Relaxed structures from a DFT study of an O vacancy holding one H in amorphous SnO2

They can include metastable forms and reference structures, such as a clean host or a free molecule. Learned potentials proposed many of the starting structures, and made any amorphous part.

A periodic cell (1 H, 103 O and 52 Sn atoms, charge +1), relaxed in r2SCAN:
156
Lattice="12.7129 0 0 0 12.7129 0 0 0 12.7129" pbc="T T T"
O 3.166 4.999 0.043
O 11.139 11.884 0.079
O 11.064 6.962 0.251
O 11.189 2.197 0.412
O 3.39 8.302 0.386
Sn 1.089 5.197 0.466
Sn 9.955 0.682 0.592
O 8.617 8.376 0.567
O 0.351 8.578 0.731
O 8.387 11.63 0.748
Sn 12.388 10.535 0.82
Sn 3.646 3.132 0.939
O 1.57 3.275 0.927
O 3.786 11.171 0.9
O 5.92 9.675 1.044
O 8.143 1.555 1.102
Sn 7.797 3.511 1.332
O 5.709 3.224 1.531
O 6.463 6.524 1.493
Sn 2.23 12.236 1.577
O 0.553 0.481 1.68
Sn 12.673 2.366 1.67
Sn 10.136 8.008 1.83
O 12.335 4.53 1.858
Sn 1.978 8.516 1.88
O 1.799 6.391 2.068
O 1.241 10.507 2.142
O 3.253 1.478 2.234
O 9.358 6.041 2.151
O 10.965 9.886 2.206
O 9.639 3.407 2.443
Sn 7.86 12.456 2.501
O 9.952 0.126 2.612
Sn 4.855 10.635 2.567
O 5.931 12.302 2.637
O 3.71 4.508 2.684
O 3.575 9.052 3.05
O 7.311 4.469 3.138
Sn 10.92 5.082 3.074
Sn 7.616 6.559 3.085
O 8.583 8.341 3.238
O 11.316 7.072 3.306
O 3.269 11.821 3.379
Sn 5.397 3.898 3.512
O 12.345 2.457 3.584
O 1.161 8.371 3.733
O 8.576 10.948 3.781
O 7.799 1.154 3.929
Sn 2.272 5.463 3.883
Sn 10.653 11.141 3.864
Sn 3.665 0.864 4.166
Sn 9.324 2.5 4.156
O 12.373 12.019 4.179
O 5.692 10.08 4.311
O 5.2 2.143 4.405
O 6.474 7.511 4.449
O 0.495 5.747 4.726
H 8.83 6.187 4.722
Sn 7.558 9.421 4.66
O 10.448 4.179 4.827
Sn 12.43 7.616 4.923
Sn 2.69 8.825 4.925
Sn 12.614 1.083 4.981
O 2.8 3.895 5
O 3.427 6.886 4.957
O 11.331 9.352 5.022
O 10.512 1.365 5.22
O 1.986 1.291 5.271
O 5.665 4.795 5.287
O 7.902 2.955 5.518
Sn 6.648 1.22 5.647
O 5.005 12.692 5.66
O 3.121 10.45 5.85
Sn 5.294 6.718 5.916
O 8.83 8.668 6.037
O 10.133 11.427 5.959
Sn 5.026 10.7 6.224
O 12.609 2.843 6.276
O 1.159 8.425 6.268
Sn 9.012 6.707 6.438
O 11.149 6.764 6.394
O 7.037 10.656 6.367
Sn 1.887 3.08 6.531
O 5.204 8.587 6.694
O 8.064 0.321 6.755
Sn 10.954 3.865 6.823
Sn 7.146 4.23 6.832
O 7.088 6.254 6.8
Sn 10.456 9.662 6.815
O 12.189 0.282 6.977
Sn 10.103 0.479 6.968
O 9.191 4.815 7.12
O 6.045 2.42 7.189
O 1.708 4.666 7.636
O 4.481 5.869 7.601
O 9.939 2.367 7.761
O 1.984 1.872 8.14
O 11.841 8.967 8.077
Sn 7.86 11.376 8.104
Sn 2.566 6.259 8.227
O 3.064 8.246 8.216
Sn 1.206 9.154 8.224
O 4.608 10.699 8.276
O 11.752 4.812 8.431
Sn 11.522 6.889 8.428
O 9.462 7.397 8.363
O 9.379 10.117 8.407
O 1.523 11.149 8.484
Sn 0.476 0.52 8.684
O 0.793 7.103 8.657
O 6.88 4.266 8.808
Sn 5.021 8.709 8.778
O 9.605 12.648 8.855
O 6.878 9.716 8.992
O 6.643 12.646 9.001
Sn 6.117 2.191 9.194
O 6.346 7.208 9.154
Sn 5.413 5.41 9.534
O 4.458 0.999 9.576
O 11.84 1.871 9.551
O 4.598 3.484 9.709
Sn 8.155 8.332 9.741
Sn 9.646 1.892 9.817
O 12.198 11.781 9.902
Sn 5.044 11.85 9.882
O 3.468 5.942 9.968
Sn 2.934 2.233 10.233
Sn 12.329 3.72 10.154
O 1.684 0.546 10.305
O 7.744 2.18 10.255
O 1.081 9.188 10.333
O 11.363 6.852 10.404
O 1.529 3.61 10.495
O 10.259 3.794 10.522
Sn 1.453 11.209 10.574
O 4.288 8.469 10.727
O 3.463 11.053 10.837
O 8.677 6.663 10.931
O 8.882 10.17 10.914
Sn 10.527 11.338 10.862
O 9.696 0.511 11.297
O 6.882 8.49 11.449
O 5.982 11.048 11.48
O 5.585 5.916 11.555
Sn 12.574 7.991 11.562
Sn 10.227 5.536 11.706
O 1.425 6.7 11.842
Sn 3.593 6.725 11.798
O 11.505 9.689 11.755
O 12.188 4.737 11.905
O 3.668 1.987 12.075
Sn 4.47 9.86 12.213
Sn 7.276 6.747 12.436
Sn 7.611 10.051 12.549
O 1.236 11.377 12.507
O 8.383 4.82 12.657

A periodic cell (1 H, 103 O and 52 Sn atoms, charge +1), relaxed in HSE06:
156
Lattice="12.7129 0 0 0 12.7129 0 0 0 12.7129" pbc="T T T"
O 3.16 5.016 0.072
O 11.123 11.868 0.098
O 11.043 6.964 0.251
O 3.376 8.305 0.374
O 11.188 2.187 0.468
Sn 1.079 5.212 0.495
Sn 9.955 0.682 0.597
O 8.614 8.384 0.573
O 0.357 8.571 0.727
O 8.363 11.631 0.738
Sn 12.389 10.519 0.807
O 3.786 11.171 0.893
Sn 3.639 3.146 0.961
O 1.567 3.309 0.97
O 5.909 9.684 1.013
O 8.158 1.567 1.114
Sn 7.782 3.511 1.346
O 5.704 3.23 1.55
O 6.453 6.567 1.465
O 0.6 0.505 1.635
Sn 2.232 12.217 1.574
Sn 12.687 2.368 1.688
Sn 10.126 8.007 1.834
O 12.31 4.536 1.878
Sn 1.976 8.514 1.877
O 1.799 6.392 2.09
O 1.236 10.504 2.121
O 3.267 1.502 2.247
O 9.339 6.058 2.169
O 10.975 9.871 2.205
O 9.595 3.424 2.48
Sn 7.879 12.44 2.507
O 9.948 0.097 2.599
Sn 4.864 10.632 2.554
O 5.961 12.271 2.628
O 3.719 4.516 2.715
O 3.563 9.07 3.038
O 7.272 4.515 3.121
Sn 10.883 5.084 3.075
Sn 7.585 6.584 3.056
O 8.569 8.341 3.233
O 11.306 7.061 3.317
O 3.288 11.841 3.354
Sn 5.394 3.893 3.533
O 12.355 2.428 3.589
O 1.161 8.386 3.728
O 8.597 10.935 3.786
O 7.814 1.139 3.938
Sn 2.289 5.477 3.905
Sn 10.665 11.132 3.86
Sn 3.659 0.874 4.163
Sn 9.322 2.496 4.178
O 12.363 12.04 4.169
O 5.708 10.064 4.294
O 5.201 2.137 4.411
O 6.489 7.498 4.464
H 8.864 6.202 4.724
Sn 7.567 9.418 4.659
O 10.466 4.169 4.829
O 0.541 5.793 4.758
O 3.448 6.904 4.948
Sn 12.433 7.625 4.92
Sn 2.689 8.823 4.913
Sn 12.614 1.082 4.998
O 2.78 3.906 5.021
O 11.334 9.352 5.017
O 10.513 1.371 5.23
O 1.986 1.3 5.265
O 5.655 4.789 5.308
O 7.883 2.963 5.5
Sn 6.652 1.209 5.644
O 5.02 12.679 5.639
O 3.149 10.44 5.819
Sn 5.302 6.715 5.928
O 10.171 11.433 5.948
O 8.842 8.668 6.027
Sn 5.037 10.688 6.21
O 12.605 2.857 6.276
O 1.162 8.453 6.256
Sn 9.015 6.707 6.428
O 11.145 6.782 6.403
O 7.034 10.638 6.36
Sn 1.873 3.086 6.54
O 8.068 0.297 6.734
O 5.194 8.578 6.7
Sn 10.95 3.862 6.832
Sn 7.149 4.228 6.828
O 7.096 6.244 6.794
Sn 10.457 9.666 6.802
O 12.188 0.306 6.991
Sn 10.101 0.473 6.968
O 9.191 4.813 7.105
O 6.077 2.402 7.191
O 4.473 5.888 7.612
O 1.742 4.658 7.659
O 9.949 2.366 7.757
O 1.974 1.866 8.131
O 11.832 8.961 8.056
Sn 7.853 11.365 8.092
Sn 2.564 6.261 8.244
O 3.056 8.24 8.236
Sn 1.195 9.142 8.218
O 4.627 10.685 8.267
O 11.742 4.815 8.436
Sn 11.513 6.896 8.426
O 9.45 7.402 8.365
O 9.389 10.155 8.373
O 1.495 11.122 8.489
O 0.784 7.101 8.624
Sn 0.464 0.536 8.699
O 6.849 4.267 8.791
Sn 5.019 8.701 8.776
O 9.602 12.676 8.849
O 6.895 9.686 8.969
O 6.632 12.62 8.981
Sn 6.111 2.193 9.188
O 6.33 7.197 9.156
Sn 5.397 5.406 9.531
O 4.479 0.998 9.617
O 11.839 1.887 9.555
O 4.591 3.474 9.697
Sn 8.137 8.301 9.734
Sn 9.651 1.884 9.809
Sn 5.04 11.84 9.869
O 12.193 11.798 9.922
O 3.462 5.942 9.98
Sn 2.935 2.227 10.243
O 7.75 2.173 10.211
Sn 12.321 3.729 10.162
O 1.7 0.53 10.284
O 1.058 9.178 10.324
O 11.374 6.851 10.403
O 1.51 3.573 10.485
O 10.264 3.79 10.54
Sn 1.446 11.196 10.563
O 4.305 8.461 10.733
O 3.458 11.039 10.819
O 8.683 6.648 10.938
O 8.897 10.172 10.91
Sn 10.532 11.338 10.886
O 9.725 0.521 11.302
O 6.913 8.479 11.437
O 5.974 11.023 11.449
O 5.583 5.919 11.543
Sn 12.574 7.988 11.564
Sn 10.232 5.536 11.71
Sn 3.591 6.721 11.806
O 11.515 9.686 11.758
O 12.189 4.744 11.912
O 1.416 6.695 11.862
O 3.652 2.032 12.086
Sn 4.462 9.861 12.203
Sn 7.277 6.74 12.422
Sn 7.615 10.048 12.534
O 1.227 11.359 12.491
O 8.382 4.822 12.684

A periodic cell (1 H, 103 O and 52 Sn atoms, charge -1), relaxed in r2SCAN:
156
Lattice="12.7129 0 0 0 12.7129 0 0 0 12.7129" pbc="T T T"
O 3.186 5.02 0.024
O 11.064 11.902 0.143
O 11.034 7.037 0.193
O 11.341 2.227 0.304
Sn 1.137 5.206 0.427
O 3.405 8.287 0.424
Sn 10.003 0.825 0.625
O 8.478 8.187 0.552
O 0.382 8.61 0.724
O 8.27 11.609 0.726
Sn 3.647 3.088 0.945
O 1.601 3.261 0.859
Sn 12.288 10.508 0.886
O 3.703 11.166 0.941
O 5.887 9.654 1.107
O 8.318 1.755 1.247
O 6.983 5.738 1.361
O 5.54 3.134 1.537
Sn 8.419 4.089 1.524
Sn 2.13 12.251 1.637
Sn 12.699 2.426 1.696
O 0.451 0.499 1.75
O 12.44 4.577 1.803
Sn 9.943 7.798 1.901
Sn 1.97 8.53 1.904
O 1.826 6.422 2.051
O 9.591 5.73 2.162
O 10.857 9.792 2.215
O 1.166 10.513 2.207
O 3.118 1.444 2.268
Sn 6.413 7.503 2.44
Sn 7.844 12.57 2.443
O 10.092 3.272 2.537
O 9.948 0.067 2.585
Sn 4.81 10.756 2.605
O 5.9 12.398 2.568
O 3.744 4.564 2.757
O 8.267 8.326 3.074
O 3.576 9.075 3.075
O 7.574 3.801 3.307
Sn 11.222 5.052 3.266
Sn 5.526 3.825 3.406
O 11.23 7.13 3.361
O 3.222 11.838 3.433
O 12.608 2.607 3.642
O 1.166 8.352 3.757
O 8.519 10.957 3.755
Sn 10.58 11.137 3.828
Sn 2.269 5.427 3.854
O 7.809 1.038 4.069
Sn 3.595 0.909 4.203
Sn 9.135 2.606 4.154
O 12.282 12.058 4.195
O 5.67 10.19 4.319
O 5.151 2.146 4.447
O 0.351 5.7 4.514
O 6.388 7.643 4.535
H 8.905 6.267 4.619
Sn 7.534 9.454 4.679
O 10.415 4.206 4.919
Sn 12.393 7.671 4.917
Sn 12.53 1.132 4.972
O 2.719 3.891 5.036
O 3.37 6.857 4.978
Sn 2.694 8.802 4.958
O 11.345 9.42 5.052
O 10.445 1.45 5.192
O 5.736 4.799 5.185
O 1.93 1.261 5.331
Sn 6.579 1.205 5.699
O 4.933 12.688 5.711
O 7.94 2.831 5.758
Sn 5.284 6.698 5.903
O 3.065 10.444 5.88
O 8.845 8.691 5.976
O 10.032 11.427 5.971
Sn 4.976 10.702 6.25
O 12.554 2.828 6.335
Sn 8.996 6.673 6.265
O 1.148 8.381 6.281
O 11.188 6.774 6.351
O 6.985 10.632 6.423
Sn 1.83 3.055 6.553
O 5.092 8.584 6.711
O 7.984 0.312 6.843
Sn 7.113 4.247 6.832
O 7.064 6.272 6.804
Sn 10.404 9.671 6.825
Sn 10.033 0.497 6.926
Sn 10.881 3.85 6.861
O 12.123 0.264 6.961
O 5.919 2.425 7.209
O 9.15 4.845 7.168
O 1.651 4.673 7.625
O 4.428 5.823 7.555
O 9.906 2.345 7.791
O 11.816 9 8.067
Sn 7.829 11.389 8.146
O 1.953 1.85 8.156
Sn 2.52 6.266 8.197
O 9.461 7.416 8.223
Sn 1.167 9.165 8.238
O 3.015 8.251 8.253
O 4.539 10.705 8.306
O 11.747 4.828 8.412
Sn 11.489 6.898 8.367
O 9.285 10.044 8.428
O 1.471 11.161 8.505
O 0.758 7.115 8.647
Sn 0.445 0.474 8.655
O 6.842 4.264 8.805
Sn 4.973 8.714 8.788
O 9.591 12.614 8.85
O 6.807 9.732 9.025
O 6.278 7.204 9.125
O 6.616 12.625 9.096
Sn 6.088 2.18 9.196
O 11.856 1.841 9.515
Sn 5.358 5.391 9.486
O 4.418 0.978 9.56
Sn 8.151 8.346 9.637
O 4.568 3.465 9.729
Sn 9.646 1.894 9.813
O 3.435 5.954 9.935
Sn 4.989 11.837 9.915
O 12.149 11.776 9.931
Sn 12.359 3.687 10.105
Sn 2.909 2.195 10.243
O 7.739 2.181 10.208
O 1.636 0.53 10.306
O 11.366 6.934 10.346
O 1.046 9.206 10.346
O 10.326 3.775 10.441
O 1.553 3.618 10.46
Sn 1.374 11.222 10.629
O 4.246 8.479 10.747
O 8.717 6.688 10.75
O 8.861 10.178 10.935
O 3.394 11.058 10.878
Sn 10.484 11.377 10.931
O 9.701 0.564 11.324
O 6.872 8.437 11.418
O 5.573 5.889 11.499
O 5.914 11.008 11.518
Sn 10.339 5.59 11.589
Sn 12.543 8.021 11.588
O 12.25 4.79 11.817
O 1.429 6.743 11.826
Sn 3.571 6.738 11.768
O 11.483 9.726 11.779
O 3.615 1.925 12.076
Sn 4.393 9.867 12.248
Sn 7.349 6.596 12.25
O 8.668 4.781 12.386
Sn 7.577 10.003 12.53
O 1.151 11.389 12.568

A periodic cell (1 H, 103 O and 52 Sn atoms, charge -1), relaxed in HSE06:
156
Lattice="12.7129 0 0 0 12.7129 0 0 0 12.7129" pbc="T T T"
O 3.167 5.035 0.041
O 11.082 11.885 0.143
O 11.024 7.043 0.189
O 11.33 2.199 0.35
O 3.379 8.296 0.408
Sn 1.122 5.224 0.45
O 8.48 8.174 0.541
Sn 10.021 0.783 0.647
O 0.389 8.606 0.721
O 8.325 11.453 0.78
Sn 3.623 3.085 0.939
O 1.595 3.298 0.912
Sn 12.303 10.496 0.874
O 3.704 11.173 0.935
O 5.853 9.658 1.052
O 8.298 1.499 1.281
O 6.971 5.807 1.347
O 5.48 3.157 1.556
Sn 8.42 4.331 1.617
Sn 2.141 12.238 1.638
O 0.49 0.509 1.723
Sn 12.705 2.418 1.699
O 12.401 4.583 1.804
Sn 9.946 7.862 1.909
Sn 1.967 8.529 1.903
O 1.81 6.427 2.065
O 10.885 9.79 2.219
O 1.169 10.51 2.189
O 3.121 1.438 2.273
O 9.604 5.828 2.251
Sn 7.882 12.519 2.432
O 9.993 3.323 2.502
Sn 6.366 7.541 2.475
O 10.011 0.005 2.612
Sn 4.822 10.741 2.591
O 5.944 12.335 2.567
O 3.742 4.614 2.797
O 8.252 8.353 3.059
O 3.562 9.086 3.064
O 7.516 3.807 3.288
Sn 11.256 5.101 3.298
Sn 5.479 3.817 3.428
O 11.26 7.171 3.358
O 3.241 11.839 3.416
O 12.554 2.587 3.627
O 1.178 8.356 3.76
O 8.559 10.947 3.797
Sn 10.613 11.143 3.843
Sn 2.278 5.462 3.878
O 7.811 1.021 4.059
Sn 9.111 2.59 4.116
Sn 3.587 0.896 4.201
O 12.305 12.072 4.233
O 5.678 10.152 4.307
O 5.132 2.134 4.453
O 0.356 5.731 4.51
H 8.929 6.285 4.634
O 6.437 7.63 4.58
Sn 7.554 9.452 4.68
O 10.425 4.206 4.891
Sn 12.399 7.702 4.924
Sn 2.699 8.812 4.949
Sn 12.52 1.147 4.983
O 3.385 6.883 4.982
O 2.682 3.928 5.06
O 11.357 9.44 5.057
O 10.433 1.482 5.199
O 5.723 4.796 5.205
O 1.929 1.292 5.311
Sn 6.588 1.191 5.68
O 7.928 2.84 5.719
O 4.954 12.669 5.689
Sn 5.298 6.703 5.922
O 3.096 10.44 5.858
O 8.87 8.693 5.972
O 10.077 11.443 5.985
Sn 4.995 10.686 6.239
O 12.551 2.854 6.314
Sn 8.992 6.68 6.277
O 11.19 6.797 6.349
O 1.154 8.412 6.272
O 6.989 10.614 6.418
Sn 1.816 3.065 6.561
O 5.08 8.577 6.726
O 7.985 0.291 6.814
Sn 10.865 3.839 6.841
Sn 7.112 4.236 6.818
O 7.072 6.252 6.81
Sn 10.41 9.683 6.822
Sn 10.022 0.51 6.922
O 12.115 0.312 6.976
O 9.148 4.837 7.137
O 5.952 2.401 7.202
O 4.423 5.841 7.567
O 1.686 4.661 7.659
O 9.911 2.349 7.796
O 11.81 8.987 8.05
O 1.939 1.841 8.141
Sn 7.829 11.386 8.132
Sn 2.526 6.264 8.22
O 9.458 7.407 8.231
Sn 1.158 9.15 8.237
O 3.007 8.243 8.279
O 4.556 10.691 8.298
O 11.73 4.821 8.396
Sn 11.487 6.894 8.358
O 9.281 10.052 8.406
O 1.438 11.136 8.506
O 0.754 7.108 8.609
Sn 0.426 0.48 8.667
O 6.815 4.258 8.781
Sn 4.974 8.707 8.793
O 9.576 12.632 8.831
O 6.82 9.708 9.001
O 6.267 7.196 9.125
O 6.603 12.605 9.066
Sn 6.083 2.18 9.184
O 11.848 1.846 9.526
Sn 5.355 5.39 9.488
O 4.433 0.978 9.587
Sn 8.158 8.345 9.625
O 4.566 3.457 9.715
Sn 9.649 1.875 9.816
Sn 4.985 11.829 9.897
O 12.139 11.778 9.945
O 3.44 5.95 9.951
Sn 12.341 3.693 10.099
Sn 2.901 2.188 10.226
O 7.742 2.169 10.169
O 1.643 0.511 10.279
O 11.386 6.921 10.338
O 1.022 9.197 10.339
O 1.525 3.579 10.442
O 10.322 3.773 10.454
Sn 1.366 11.209 10.616
O 8.727 6.687 10.744
O 4.26 8.472 10.756
O 8.876 10.158 10.921
O 3.388 11.047 10.855
Sn 10.487 11.362 10.953
O 9.726 0.548 11.326
O 6.893 8.43 11.387
O 5.581 5.9 11.496
O 5.905 10.991 11.481
Sn 10.35 5.599 11.584
Sn 12.538 8.016 11.594
O 12.25 4.788 11.816
O 1.417 6.74 11.837
Sn 3.565 6.739 11.776
O 11.488 9.716 11.785
O 3.567 1.949 12.068
Sn 7.357 6.619 12.23
Sn 4.379 9.877 12.237
O 8.701 4.824 12.44
Sn 7.569 9.973 12.509
O 1.155 11.371 12.551

A periodic cell (104 O and 52 Sn atoms), relaxed in r2SCAN:
156
Lattice="12.7129 0 0 0 12.7129 0 0 0 12.7129" pbc="T T T"
O 8.332 4.739 0.029
O 3.201 4.975 0.132
O 11.219 2.103 0.372
O 3.339 8.262 0.389
Sn 9.98 0.582 0.509
Sn 1.128 5.119 0.47
O 8.722 8.296 0.473
O 0.27 8.396 0.652
Sn 12.335 10.38 0.735
O 1.565 3.156 0.788
O 10.697 6.351 0.823
O 8.361 11.556 0.782
Sn 3.63 3.059 1.015
O 3.775 11.121 0.961
O 8.153 1.458 1.083
O 5.881 9.597 1.077
O 6.319 6.505 1.336
Sn 7.707 3.39 1.363
O 0.5 0.375 1.534
Sn 12.696 2.293 1.647
O 5.641 3.325 1.571
Sn 2.177 12.132 1.644
O 12.44 4.468 1.894
Sn 1.915 8.421 1.887
Sn 9.917 8.015 2.014
O 1.809 6.335 2.107
O 1.154 10.38 2.116
O 3.209 1.335 2.229
O 10.928 9.84 2.215
O 9.704 3.42 2.272
O 10.033 0.056 2.516
Sn 7.924 12.464 2.528
Sn 4.859 10.56 2.627
Sn 10.777 5.174 2.709
O 8.978 6.21 2.724
O 3.524 4.206 2.823
O 6.005 12.171 2.765
O 8.127 8.682 2.968
Sn 7.15 6.862 3.057
O 3.528 8.995 3.067
O 7.42 3.998 3.296
O 11.246 7.104 3.319
O 3.253 11.741 3.445
O 0.054 2.494 3.569
Sn 5.385 4.027 3.639
O 5.427 6.148 3.777
O 1.12 8.311 3.755
Sn 10.767 11.217 3.83
O 7.831 1.198 3.912
O 8.695 11.056 3.892
Sn 2.232 5.421 3.959
Sn 9.156 2.784 4.107
Sn 3.661 0.828 4.188
O 12.475 12.115 4.156
O 5.713 9.843 4.345
O 5.179 2.125 4.397
O 10.463 4.327 4.637
Sn 7.689 9.551 4.768
O 0.495 5.768 4.858
Sn 2.655 8.755 4.946
Sn 12.642 1.18 4.996
O 7.321 7.449 5.032
Sn 12.363 7.595 4.951
O 11.454 9.456 5.029
O 10.513 1.562 5.058
O 3.309 6.851 5.142
O 2.047 1.343 5.345
O 2.917 4.08 5.273
Sn 6.627 1.208 5.624
O 5.72 4.511 5.616
O 5.026 12.597 5.64
O 8.022 2.816 5.743
Sn 5.317 6.548 5.879
O 3.118 10.352 5.92
O 10.273 11.588 5.93
O 9.082 8.87 6.119
Sn 5.034 10.599 6.223
O 12.632 2.972 6.253
O 1.108 8.433 6.301
O 7.044 10.63 6.412
O 11.053 6.846 6.451
Sn 1.904 3.119 6.616
Sn 10.981 4.077 6.649
Sn 8.779 6.946 6.601
O 8.062 0.252 6.673
O 5.248 8.469 6.683
Sn 10.054 0.717 6.825
O 12.181 0.427 6.948
Sn 7.208 4.147 6.947
O 9.167 4.997 6.861
Sn 10.674 9.891 6.852
O 6.989 6.182 7.079
O 6.092 2.287 7.28
O 4.434 5.854 7.641
O 9.994 2.583 7.698
O 1.607 4.635 7.834
Sn 7.955 11.403 8.096
O 2.002 1.87 8.184
O 3.08 8.22 8.207
O 11.906 9.033 8.158
Sn 1.289 9.213 8.184
Sn 2.529 6.253 8.264
O 4.67 10.614 8.299
O 11.656 4.907 8.423
Sn 11.48 6.961 8.493
O 9.425 7.484 8.486
O 9.625 10.368 8.499
O 1.558 11.218 8.46
O 9.63 0.147 8.713
Sn 0.459 0.558 8.675
O 0.768 7.153 8.798
Sn 5.066 8.626 8.763
O 6.922 4.186 8.914
O 7.009 9.643 8.92
O 6.716 12.58 9.069
Sn 6.146 2.116 9.264
O 6.345 7.164 9.283
O 11.862 1.921 9.537
Sn 5.384 5.342 9.487
O 4.496 0.926 9.649
O 4.585 3.421 9.66
Sn 9.689 1.915 9.787
Sn 8.14 8.293 9.89
Sn 5.104 11.777 9.906
O 12.219 11.79 9.862
O 3.464 5.913 9.99
Sn 12.371 3.779 10.089
O 1.658 0.581 10.341
O 7.787 2.135 10.317
Sn 2.962 2.217 10.278
O 1.306 9.251 10.276
O 1.545 3.588 10.546
O 10.289 3.784 10.545
O 11.361 6.898 10.537
Sn 1.494 11.277 10.569
O 4.308 8.436 10.747
Sn 10.528 11.217 10.733
O 8.708 6.542 10.949
O 3.493 11.071 10.868
O 8.877 10.058 10.959
O 9.734 0.421 11.208
Sn 0.137 8.01 11.344
O 5.581 5.772 11.515
O 6.877 8.392 11.525
O 6.004 10.939 11.503
O 11.602 9.584 11.575
Sn 10.234 5.433 11.791
O 1.51 6.622 11.811
Sn 3.66 6.658 11.829
O 12.226 4.758 11.877
O 3.77 2 12.088
Sn 4.434 9.822 12.247
Sn 7.267 6.566 12.372
O 1.244 11.204 12.498
Sn 7.602 9.959 12.631
O 11.072 11.704 12.703

A periodic cell (1 H, 103 O and 52 Sn atoms, charge +1), relaxed in r2SCAN:
156
Lattice="12.7129 0 0 0 12.7129 0 0 0 12.7129" pbc="T T T"
O 8.335 4.79 0.033
O 11.109 11.73 0.042
O 3.233 4.973 0.098
O 11.266 2.121 0.365
O 3.36 8.289 0.377
Sn 1.153 5.142 0.463
O 8.694 8.293 0.499
Sn 10.029 0.61 0.555
O 0.295 8.384 0.659
O 1.579 3.177 0.768
Sn 12.343 10.36 0.76
O 8.408 11.54 0.788
O 10.675 6.336 0.861
O 3.758 11.161 0.939
Sn 3.644 3.053 0.951
O 8.189 1.438 1.07
O 5.9 9.662 1.076
O 6.202 6.736 1.193
Sn 7.766 3.362 1.301
O 5.681 3.309 1.47
O 0.494 0.413 1.608
Sn 2.158 12.157 1.625
Sn 0.004 2.338 1.667
O 12.482 4.497 1.926
Sn 1.948 8.436 1.872
Sn 9.905 7.986 2.043
O 1.862 6.345 2.084
O 1.166 10.386 2.116
O 3.219 1.373 2.209
O 10.925 9.807 2.225
O 9.768 3.386 2.262
Sn 7.914 12.44 2.521
O 10.024 0.05 2.551
Sn 4.842 10.652 2.6
Sn 10.776 5.142 2.732
O 5.974 12.278 2.662
O 3.576 4.223 2.758
O 8.913 6.157 2.754
Sn 7.077 6.866 2.912
O 8.171 8.611 3.035
O 3.558 9.035 3.037
O 7.473 3.821 3.246
H 5.637 5.749 3.206
O 11.212 7.058 3.364
O 3.227 11.782 3.434
Sn 5.441 3.921 3.515
O 12.701 2.499 3.596
O 1.149 8.317 3.74
Sn 10.718 11.179 3.833
Sn 2.269 5.385 3.906
O 8.637 11.008 3.88
O 7.868 1.124 3.958
Sn 9.176 2.729 4.093
Sn 3.643 0.864 4.174
O 12.431 12.061 4.179
O 5.196 2.127 4.383
O 5.641 10.095 4.362
O 10.434 4.305 4.679
O 6.547 7.614 4.664
Sn 7.546 9.525 4.744
O 0.56 5.751 4.83
O 3.489 6.865 4.915
Sn 12.419 7.56 4.934
Sn 2.698 8.77 4.907
Sn 12.634 1.137 4.986
O 11.445 9.377 5.03
O 10.511 1.539 5.115
O 2.931 4.019 5.2
O 2.028 1.332 5.332
O 5.743 4.746 5.381
Sn 6.639 1.203 5.623
O 7.991 2.845 5.706
O 4.994 12.661 5.67
O 8.982 8.643 5.931
O 3.074 10.353 5.943
O 10.219 11.49 5.934
Sn 5.285 6.695 5.963
O 12.642 2.918 6.276
O 1.195 8.326 6.299
Sn 4.986 10.686 6.271
O 7.026 10.621 6.426
O 11.132 6.802 6.48
Sn 1.911 3.129 6.588
O 8.055 0.28 6.725
Sn 10.98 3.949 6.694
Sn 9.018 6.813 6.681
Sn 7.14 4.207 6.822
O 7.136 6.278 6.803
O 5.211 8.573 6.754
Sn 10.581 9.745 6.8
O 12.182 0.366 6.943
Sn 10.074 0.606 6.851
O 9.202 4.877 6.988
O 6.014 2.372 7.193
O 4.471 5.849 7.619
O 9.996 2.457 7.735
O 1.635 4.708 7.726
O 11.924 9.005 8.101
Sn 7.926 11.405 8.107
O 2.002 1.898 8.168
O 3.096 8.236 8.248
Sn 1.306 9.241 8.152
Sn 2.555 6.273 8.295
O 4.631 10.687 8.328
O 11.691 4.853 8.444
O 9.45 10.139 8.372
Sn 11.575 6.914 8.536
O 9.524 7.448 8.514
O 1.565 11.244 8.451
Sn 0.483 0.543 8.653
O 6.93 4.258 8.787
Sn 5.077 8.698 8.82
O 9.646 12.701 8.759
O 0.816 7.168 8.864
O 6.943 9.723 9
O 6.703 12.635 9.05
Sn 6.15 2.152 9.181
O 6.399 7.19 9.165
O 11.866 1.882 9.549
Sn 5.431 5.377 9.484
O 4.485 0.972 9.574
O 4.625 3.46 9.653
Sn 9.694 1.876 9.784
Sn 8.203 8.376 9.823
Sn 5.102 11.844 9.925
O 12.235 11.781 9.869
O 3.516 5.937 9.99
Sn 12.361 3.732 10.139
Sn 2.97 2.243 10.231
O 7.792 2.187 10.235
O 1.67 0.598 10.321
O 1.315 9.287 10.26
O 1.563 3.629 10.49
O 10.295 3.762 10.578
O 11.406 6.902 10.569
Sn 1.507 11.299 10.578
O 4.353 8.453 10.77
Sn 10.574 11.273 10.808
O 8.758 6.584 10.923
O 8.926 10.113 10.934
O 3.502 11.093 10.877
O 9.749 0.452 11.252
Sn 0.182 8.034 11.344
O 6.932 8.448 11.449
O 5.634 5.808 11.48
O 6.013 10.998 11.513
O 11.621 9.596 11.609
Sn 10.255 5.451 11.792
O 1.55 6.637 11.804
Sn 3.704 6.673 11.841
O 12.239 4.758 11.903
O 3.762 1.979 12.039
Sn 7.309 6.635 12.318
Sn 4.454 9.86 12.253
O 1.226 11.249 12.509
Sn 7.615 9.99 12.603
